Simulation summary

compound, space group, functional, mean atomic volume [Å³ per atom]
Mn₁₅O₁₆, "Immm, No. 71", r²SCAN+U, 11.1